At the DFT (r2SCAN) level, an In atom (bonded to 6 O; 3.51 Å from the defect) at an O vacancy holding one H (charge -1; as H on metal; the missing O was bonded to 2 In and 1 Ga; nearest metals Ga at 1.9 Å, In at 2.1 Å, In at 2.3 Å, In at 3.2 Å and Ga at 3.3 Å) in a-In-Ga-O (cation ratio In:Ga = 2:1) (remark: such values missed their lab check, which had only other elements; a learned potential made the glass; metals trap two of the electrons, and in HSE06 such forms are almost never as stable as charge +1) shows a quadrupole coupling C_Q of ¹¹⁵In of 261 MHz and a field-gradient asymmetry η of 0.33.
At the r2SCAN+rVV10 level, the etch step *HfBr + HBr(g) → *HfBr-Br + H (on 1 O), where Br is shared with Hf (HBr splitting its H-Br bond; once the site has reacted with 1 HBr) on m-HfO$_2$($\bar{1}$11), clean surface (1.31 nm² cell) (remark: not checked against measurements; the saddle may be that of another motion) shows an activation barrier (from an intermediate) of 0.36 eV and a transition-state energy (relative to the separated reactants) of -0.42 eV.
According to RPBE on r2SCAN geometries, vacancy-assisted Mo migration in cubic RhAl (Pm$\bar{3}$m, #221) (on Rh's site, paired with a vacancy of Rh) (remark: the same calculation in r2SCAN missed its lab check) has an activation energy of diffusion at a fixed vacancy concentration of 3.27 eV.
According to r2SCAN with a full core hole, an O atom (neighbours In at 2.09 Å (which has 6 O), In at 2.10 Å (5 O), In at 2.30 Å (6 O)) in amorphous InGaZnO$_4$ generated with a cooling rate of 270 K/ps (defect-free, quenched sample 8, rearranged to a lower form, 1 eV broadening, energy scale calibrated to ZnO's measured peak) (remark: such values missed their lab check; a learned potential made the glass) has an onset of the O K-edge absorption (where the cross-section reaches 0.25 Mb) of 531.03 eV, a centroid of the O K-edge absorption (over 528 to 548 eV) of 538.26 eV, a peak energy of the O K-edge absorption (1st of 3 peaks) of 532.8 eV, a peak energy of the O K-edge absorption (2nd of 3 peaks) of 537.7 eV and a peak energy of the O K-edge absorption (3rd of 3 peaks) of 543.8 eV.